Simulation summary

- MoVC2 in No. 164, (10-10) surface, film thickness 5.0 Å: PET-OMat-S (machine-learned potential) surface energy per unit area 2.0 J/m^2
- tetragonal VIr, (101) surface, film thickness 17.4 Å: DFT-r2SCAN vacuum work function 4.6 eV
- SrCa2Te3 in No. 71: HSE03 theoretical Eg^dir 2.880 eV
- Sn4S4Te3Se in No. 6: r2SCAN+D3(BJ) electronic density of states near the Fermi level (within about 0.4 eV) 0.136 states/eV per atom, E_mix (ref. SnSSe and SnSTe, both Pmc21) 7.946 meV/atom
- InAl4AsSbP3 in No. 8: DFT-r2SCAN ΔEf -0.5 eV per atom
- Hf3Zr2C2N3 in I4mm: DFT-r2SCAN electronic density of states near the Fermi level (within about 0.2 eV) 0.236 states/eV per atom
- ScPd14Ag in P4/mmm, neutral Sc-on-Pd antisite (site 3 of 5), 32-atom cell: DFT-r2SCAN average nearest-neighbor outward relaxation at the defect site -0.003 angstrom, maximum host-atom displacement Δr_max 0.012 angstrom
- Fe2CoNi3 in No. 65, (010) surface, film thickness 10.4 Å: DFT-HSE06 (remark: doubtful: it includes the strain energy of another functional's geometry) surface energy per unit area 2.4 J/m^2